When a neutral silicon-on-molybdenum antisite defect (Si_Mo) (next to 9 Ge and 1 Si) in Mo3WGe5Si3 (space group P4mm, No. 99) (48 atoms per supercell) is calculated with DFT-r2SCAN, the mean radial displacement of the defect's first coordination shell (positive outward) is 0.052 Å and the largest atomic shift in the host crystal is 0.104 Å.
We ran DFT-r2SCAN on a neutral vacancy on the germanium sublattice (V_Ge) (5-fold site) in Pd4La2Ge3Si (space group P-4m2, No. 115) (30 atoms per supercell) and found that its mean radial displacement of the defect's first coordination shell (positive outward) is 0.078 Å and its largest atomic shift in the host crystal is 0.105 Å.
When a neutral aluminum-on-arsenic antisite defect (Al_As) (site 5 of 7) in Al2Ga4InAs7 (space group R3m, No. 160) (42 atoms per supercell) is calculated with DFT-r2SCAN, the mean radial displacement of the defect's first coordination shell (positive outward) is 0.029 Å and the largest atomic shift in the host crystal is 0.064 Å.
We ran DFT-r2SCAN on a neutral vacancy on the germanium sublattice (V_Ge) (5-fold site) in Au2LaGe2 (space group P4/nmm, No. 129) (30 atoms per supercell) and found that its mean radial displacement of the defect's first coordination shell (positive outward) is -0.383 Å and its largest atomic shift in the host crystal is 2.317 Å.
When a neutral vacancy on the hafnium sublattice (V_Hf) (6-fold site) in Hf4SiN3 (space group P63/mmc, No. 194) (48 atoms per supercell) is calculated with DFT-r2SCAN, the mean radial displacement of the defect's first coordination shell (positive outward) is 0.092 Å and the largest atomic shift in the host crystal is 0.102 Å.
We ran DFT-HSE06 on a neutral vacancy on the tellurium sublattice (V_Te) (site 6 of 8) in SnGeTe2 (space group Cm, No. 8) (48 atoms per supercell) and found that its mean radial displacement of the defect's first coordination shell (positive outward) is -0.082 Å and its largest atomic shift in the host crystal is 0.792 Å.
When a neutral scandium-on-indium antisite defect (Sc_In) (12-fold site) in In5AuSc (space group P4/mmm, No. 123) (28 atoms per supercell) is calculated with DFT-r2SCAN, the mean radial displacement of the defect's first coordination shell (positive outward) is -0.034 Å and the largest atomic shift in the host crystal is 0.189 Å.
We ran DFT-r2SCAN on a neutral vacancy on the magnesium sublattice (V_Mg) (14-fold site) in AlSc4Mg3 (space group P4/mmm, No. 123) (32 atoms per supercell) and found that its mean radial displacement of the defect's first coordination shell (positive outward) is -0.067 Å and its largest atomic shift in the host crystal is 0.155 Å.
When a neutral lithium-on-titanium antisite defect (Li_Ti) in TiLiNO (space group Pmmn, No. 59) (32 atoms per supercell) is calculated with DFT-PBEsol, the mean radial displacement of the defect's first coordination shell (positive outward) is 0.094 Å and the largest atomic shift in the host crystal is 0.132 Å.
We ran DFT-r2SCAN on a neutral C vacancy (site 1 of 3) in TaNb4C5 (space group R-3m) (40-atom cell) and found that its mean radial displacement of the defect's first coordination shell (positive outward) is 0.055 Å and its largest atomic shift in the host crystal is 0.056 Å.
We ran DFT-HSE06 on a neutral arsenic-on-gallium antisite defect (As_Ga) (site 4 of 4) in Ga4InP4As (space group R3m, No. 160) (30 atoms per supercell) and found that its mean radial displacement of the defect's first coordination shell (positive outward) is 0.126 Å and its largest atomic shift in the host crystal is 0.146 Å.
We ran DFT-r2SCAN on a neutral vacancy on the indium sublattice (V_In) (12-fold site) in In5IrZr (space group P4/mmm, No. 123) (28 atoms per supercell) and found that its mean radial displacement of the defect's first coordination shell (positive outward) is -0.065 Å and its largest atomic shift in the host crystal is 0.153 Å.
We ran DFT-r2SCAN on a neutral selenium-on-sulfur antisite defect (Se_S) (site 1 of 4) in Zn5MgS4Se2 (space group P3m1, No. 156) (36 atoms per supercell) and found that its mean radial displacement of the defect's first coordination shell (positive outward) is 0.090 Å and its largest atomic shift in the host crystal is 0.095 Å.
When a neutral Mg vacancy in MgScPdNi (space group F-43m) (32-atom cell) is calculated with DFT-r2SCAN, the mean radial displacement of the defect's first coordination shell (positive outward) is 0.014 Å and the largest atomic shift in the host crystal is 0.056 Å.
When a neutral Mn vacancy (12-fold site) in Mn4C (space group Pm-3m) (40-atom cell) is calculated with DFT-r2SCAN, the mean radial displacement of the defect's first coordination shell (positive outward) is 0.019 Å and the largest atomic shift in the host crystal is 0.019 Å.
We ran DFT-r2SCAN on a neutral vacancy on the scandium sublattice (V_Sc) in PtRhScY (space group P4mm, No. 99) (32 atoms per supercell) and found that its mean radial displacement of the defect's first coordination shell (positive outward) is 0.089 Å and its largest atomic shift in the host crystal is 0.275 Å.
We ran DFT-PBEsol on a neutral vacancy on the silicon sublattice (V_Si) (site 5 of 7) in GeSi13 (space group C2, No. 5) (56 atoms per supercell) and found that its mean radial displacement of the defect's first coordination shell (positive outward) is -0.469 Å and its largest atomic shift in the host crystal is 1.152 Å.
When a neutral titanium-on-tin antisite defect (Ti_Sn) in SnNbTi2 (space group Fm-3m, No. 225) (32 atoms per supercell) is calculated with DFT-r2SCAN, the mean radial displacement of the defect's first coordination shell (positive outward) is -0.054 Å and the largest atomic shift in the host crystal is 0.054 Å.
We ran DFT-HSE06 on a neutral vacancy on the chlorine sublattice (V_Cl) in BiTlLi2Cl6 (space group R-3, No. 148) (30 atoms per supercell) and found that its mean radial displacement of the defect's first coordination shell (positive outward) is 0.112 Å and its largest atomic shift in the host crystal is 0.400 Å.
We ran DFT-r2SCAN on a neutral vacancy on the mercury sublattice (V_Hg) in Al2HgPo4 (space group I-4, No. 82) (35 atoms per supercell) and found that its mean radial displacement of the defect's first coordination shell (positive outward) is -0.371 Å and its largest atomic shift in the host crystal is 0.400 Å.
When a neutral vacancy on the hafnium sublattice (V_Hf) (15-fold site) in InHf3N (space group Cmcm, No. 63) (30 atoms per supercell) is calculated with DFT-r2SCAN, the mean radial displacement of the defect's first coordination shell (positive outward) is 0.061 Å and the largest atomic shift in the host crystal is 0.099 Å.
When a neutral Rh vacancy in LaRhC2 (space group P41) (32-atom cell) is calculated with DFT-r2SCAN, the mean radial displacement of the defect's first coordination shell (positive outward) is 0.065 Å and the largest atomic shift in the host crystal is 0.175 Å.
When a neutral Zn vacancy (site 1 of 6) in ZnO (space group P3m1) (36-atom cell) is calculated with DFT-r2SCAN, the mean radial displacement of the defect's first coordination shell (positive outward) is 0.263 Å and the largest atomic shift in the host crystal is 0.274 Å.
We ran DFT-r2SCAN on a neutral Mg-on-Ag antisite in Mg4RhPd2Ag (space group R-3m) (32-atom cell) and found that its mean radial displacement of the defect's first coordination shell (positive outward) is 0.014 Å and its largest atomic shift in the host crystal is 0.063 Å.